An In atom (bonded to 6 O; 3.12 Å from the defect) at interstitial H (charge -1; as H on metal; nearest metals In at 1.8 Å, In at 2.0 Å, Ga at 2.9 Å, In at 3.1 Å and In at 3.3 Å) in amorphous oxide of In and Ga in the atomic ratio 3:1 was studied in LAK on r²SCAN geometries (remark: such values missed their lab check, which had only other elements; a learned potential made the glass; usually not the lowest form at this charge), where its ¹¹⁵In quadrupole coupling C_Q (eQV_zz/h) equals -159 MHz.

Within HSE06 on r²SCAN geometries, an In atom (bonded to 5 O at 2.04 to 2.18 Å) in amorphous oxide of In and Ga in the atomic ratio 2:1 (defect-free, quenched sample 3) (remark: such values missed their lab check, which had only other elements; a learned potential made the glass) is found to have a ¹¹⁵In quadrupole coupling C_Q (eQV_zz/h) of 260 MHz.